a shorted capacitor of wurtzite Al0.67Sc0.33N (0001) between Al(111) electrodes, 8 cation planes thick, ordered alloy with zigzag chains of the rarer cation, fcc Al strained to fit the film, abrupt single-domain model, polarized from bottom to top, with one N vacancy in the outermost layer at the bottom interface, one per 55 Å², neutral cell / r2SCAN+rVV10 (remark: not checked against measurements; an electrode reconstructed) / E_f(vacancy) (vs. N2 at 0 K, uncorrected) 3.59 eV / Bader electron transfer ΔN (defect → bottom-electrode atoms) 0.80 / net electrons gained by the top electrode's host atoms from the defect (QTAIM) 0.02
ferroelectric orthorhombic (Pca2_1) Hf0.5Zr0.5O2(111) sandwiched between short-circuited Ir(111) electrodes, 6 cation planes thick, ordered alloy, fcc Ir strained to fit the film, abrupt single-domain model, polarization counted from cubic fluorite, polarized from bottom to top, with one O vacancy just under cation plane 2 from the bottom (by its place in the cubic fluorite), on a site that is threefold in the bulk, one per 45 Å², neutral cell / PBEsol with a finer k-mesh on r2SCAN+rVV10 geometries (remark: not checked against measurements; includes a local reversal of the film's polarization; the defect may be spread over several sites) / E_f(vacancy) (vs. O2 at 0 K, uncorrected) 4.26 eV